Computed values

Compound	System	Theory	Remark	Shortest bond length Ti-Si [Å]	Longest bond length Ti-Si [Å]	Bond length Ti-Cl (to the adsorbate) [Å]	Bond length Ti-P (to the adsorbate) [Å]
clean C54-TiSi2(001) slab	surface Ti atom (bonded to 8 Si, and to Cl and P of the adsorbate; 0.1 Å above the adsorbate-free surface's top heavy atom) beside reacted PCl3 (split into P (on Si and Ti) and 3 × Cl (on Ti)), coverage 0.64 per nm²	r2SCAN+rVV10	the thin slab distorts; the surface is metastable, as it has a lower form; other products may be lower	2.66	3.08	2.33	2.88